Computed values

Crystal & Theory & Remark & Barrier height Φ$_{Bn}$ [eV] & Barrier height Φ$_{Bp}$ [eV] \\
\hline
Zr$_{2}$Si (101) (I4/mcm) on a NaF (100) (Fm-3m) substrate, lattice match 2 & r2SCAN+rVV10 with HSE06 band edges & this method failed a lab check: a barrier's change between two metals on one substrate & 1.69 & 7.15 \\
MnSb (10-10) (P6$_{3}$/mmc) on a BaZrO$_{3}$ (100) (Pm-3m) substrate, lattice match 2 & r2SCAN+rVV10 with HSE06 band edges & this method failed a lab check: a barrier's change between two metals on one substrate & 1.78 & 2.89 \\
Fm-3m Pd(111) on I-42d CuAlTe2(110) & r2SCAN+rVV10 with HSE06 band edges & this method failed a lab check: a barrier's change between two metals on one substrate & 1.31 & 0.804 \\
ScSi/CdSe (10-10) metal-semiconductor junction & r2SCAN with HSE06 band edges & this method failed a lab check: a barrier's change between two contacts on one III–V crystal; this method failed a lab check: a barrier's change between two nitrides or other such compounds on Si or Ge & 0.0792 & 1.34 \\